crystal, case, theory, remark, result
hydroxylated wz-ZnO(10-10) surface bearing 3.0 terminal and 3.0 bridging OH plus 3.0 H2O per nm², "reaction O-H* + GaMe3 → O-GaMe2* + CH4 (first ligand exchange), 1.34 nm² supercell", transition-state theory on rev-vdW-DF2//r²SCAN+rVV10, r2SCAN+rVV10 missed its lab check on barriers, "decadic logarithm of the rate per available site in 1/s, from the gas phase over the barrier, at 1 Torr and 100 °C 2.0; decadic logarithm of the rate per available site in 1/s, from the gas phase over the barrier, at 1 Torr and 200 °C 1.6; decadic logarithm of the rate per available site in 1/s, from the gas phase over the barrier, at 1 Torr and 300 °C 1.4; decadic logarithm of the rate per available site in 1/s, from the gas phase over the barrier, at 1 Torr and 400 °C 1.2; log10 of the surface reaction rate constant in s⁻¹, starting from the adsorbed state, at 100 °C 5.8; log10 of the surface reaction rate constant in s⁻¹, starting from the adsorbed state, at 200 °C 7.3"
antipolar orthorhombic (Pbca) Hf0.5Zr0.5O2 with Tm on 12.5% of the cation sites and compensating vacancies on 3.12% of the O sites, "stress-free, one quasi-random Hf14Zr14Tm4O62 cell", HSE06 on r²SCAN+rVV10 geometries, not checked against measurements, ΔE vs. Pca2_1 0.6 meV per formula unit